Simulation summary

Ga2Al3N5 (I-4m2), Pb substituting for Al (site 1 of 2), 1 in 15; rVV10; total spin magnetic moment of the cell 0.925 Bohr magnetons; maximum local spin moment 0.133 Bohr magnetons
AlPtLaSi2 (#107); DFT (LDA); DOS within ~0.2 eV of E_F 0.371 states/eV per atom
IrMgSrGe2 (#119), neutral iridium vacancy, 25-atom supercell; DFT (PBEsol); DOS within ~0.4 eV of E_F 0.528 states/eV per atom
Zr3NO (#148); DFT (PBEsol); C33 336.0 GPa; C44 111.6 GPa; isotropic Poisson ratio (VRH) 0.260; longitudinal sound speed in the polycrystalline material 7.011 km/s; aggregate shear-wave velocity V_S 3.991 km/s; elastic-constant Debye temperature T_D 547.4 K
Ti2Hf5C7 (#2), phosphorus-on-carbon substitution (site 2 of 4), 1 of 14 replaced; MS-PBEl; DOS within ~0.4 eV of E_F 0.154 states/eV per atom
ScTi3Co8 (R3m); SOGGA (remark: doubtful: it includes the strain energy of another functional's geometry); heat of formation -0.33 eV atom⁻¹
ordered PbS0.2Se0.6Te0.2 (#8), (010) slab, 8.7 Å thin film; HISS; E_vac − E_CBM 3.35 eV
Mn2Ge (#139), iron-on-manganese substitution (12-fold site), 25% Fe doping; DFT (r2SCAN); DOS within ~0.4 eV of E_F 0.575 states/eV per atom; spin polarisation of the electronic states near the Fermi level -7.31 %; total spin magnetic moment of the cell 10.69 Bohr magnetons; maximum local spin moment 3.202 Bohr magnetons
TaNiGe (Pnma), (010) surface, 5.6 Å film; DFT (r2SCAN); average nearest-neighbor distance 2.415 angstrom; slab thickness between the outermost nuclei 4.383 angstrom; shortest interatomic distance 2.320 angstrom
Cu4As (#87), (110) slab, 4.1 Å thin film; DFT (PBEsol); DOS within ~0.2 eV of E_F 0.559 states/eV per atom
Au6Ag2Zn3 (C2/m); PET-OMat-S (machine-learned potential); bulk modulus B 111 GPa
In2Ga2S3Se3 (C2); PET-OMAD-S (machine-learned potential); frequency of the lowest Γ-point optical mode (negative values denote imaginary frequencies) 46.39 cm^-1